{"formula": "transition state in the aqueous cleavage of the W-O bond of WO2(OH)-OWO2OH (a cluster model of WO3) by water (helped by NH3)", "case": "3 further explicit waters, etchant at 1 mol/L, hydrolysis; at this point: W-O breaks", "xc": "B3LYP-D4/C-PCM", "W-O distance (bond to the leaving group) [Å]": 2.794, "magnitude of the imaginary frequency [cm-1]": 61}
{"formula": "1st intermediate of aq. W-O cleavage by H₂SO₄ (WO₂(OH)-OWO₂OH, cluster model for WO₃)", "case": "3 further explicit waters, etchant at 1 mol/L, its parts already together, a path on which the metal first binds the new group; at this point: with the bond whole and a new group other than water on the metal", "xc": "B3LYP-D4/C-PCM", "W-O distance (bond to the leaving group) [Å]": 1.926}